Computed values

We ran r2SCAN meta-GGA on Cu3Ni3S8 (R-3m) and found that its site moments (Ni) is 0.45 μB. When CaIrZn4 (Pmma) is calculated with r2SCAN meta-GGA, the colour CIELAB (L*) is 84, the colour CIELAB (a*) is -4, the colour CIELAB (b*) is 13 and the colour CIELAB (C*) is 14. When O12Sr4Ta3V (Im-3m) is calculated with r2SCAN+U, the theoretical band gap with spin-orbit coupling is 0.00 eV. We ran r2SCAN+rVV10 on Cs2GeB4S9 (C2) and found that its mean Bader basin volume (Cs) is 40.1 Å³, its mean Bader basin volume (Ge) is 12.8 Å³, its mean Bader basin volume (B) is 4.1 Å³ and its mean Bader basin volume (S) is 30.5 Å³. When Li2MgO6Se2 (P-3) is calculated with r2SCAN+rVV10 shifted to the HSE06 gap, the refractive index at 589 nm (across c) is 1.81 and the refractive index at 589 nm (along c) is 1.67. When Ca5V3O13 (P63/m) is calculated with r2SCAN meta-GGA, the electrons per atom (filled shells, V 3d) is 3.0, the band centre from the valence band top (filled shells, V 3d) is -2.77 eV, the electrons per atom (filled shells, O 2p) is 5.0 and the band centre from the valence band top (filled shells, O 2p) is -1.61 eV. When CsCuLaO3 (C2/m) is calculated with r2SCAN+U, the energy of formation is -2.23 eV/atom. When La3SnZn2 (P-3m1) is calculated with r2SCAN meta-GGA, the permittivity at 633 nm (ε1) is -2.1 and the permittivity at 633 nm (ε2) is 21. When La2Rh3InAs4 (P-4m2) is calculated with r2SCAN meta-GGA, the states at the Fermi level per eV per atom of its element (La 5d) is 0.30, the states at the Fermi level per eV per atom of its element (La 4f) is 0.092, the states at the Fermi level per eV per atom of its element (Rh 4d) is 0.47, the states at the Fermi level per eV per atom of its element (In 5s) is 0.086, the states at the Fermi level per eV per atom of its element (In 5p) is 0.10 and the states at the Fermi level per eV per atom of its element (As 4s) is 0.050. When Mg4Rh5Y (P4/mmm) is calculated with r2SCAN meta-GGA, the interband ε2 (3 eV) is 9.3 and the interband ε2 (5 eV) is 6.6. We ran r2SCAN meta-GGA on Ac2N7P3 (C2/c) and found that its electrons per atom (filled shells, N 2p) is 4.2 and its band centre from the valence band top (filled shells, N 2p) is -3.02 eV. When AgMg6Sc (P4/mmm) is calculated with r2SCAN meta-GGA, the reflectance (450 nm) is 71 %, the reflectance (550 nm) is 71 %, the reflectance (633 nm) is 73 % and the reflectance (650 nm) is 73 %. When Mo4V3 (R-3) is calculated with r2SCAN meta-GGA, the reflectance (450 nm) is 56 %, the reflectance (550 nm) is 60 %, the reflectance (633 nm) is 60 % and the reflectance (650 nm) is 60 %. When LiFeSiO4 (Pc) is calculated with r2SCAN+U, the elastic constant (C11) is 104 GPa, the elastic constant (C12) is 26.1 GPa, the elastic constant (C13) is 35.4 GPa, the elastic constant (C22) is 86.2 GPa, the elastic constant (C23) is 45.0 GPa and the elastic constant (C33) is 226 GPa. We ran r2SCAN meta-GGA on Mg3NiAl3Ge2 (P-62m) and found that its volume is 16.8 Å³/atom. When BaCo(PO4)2 (R-3) is calculated with r2SCAN+U, the mean electron mass is 16.00 m_e.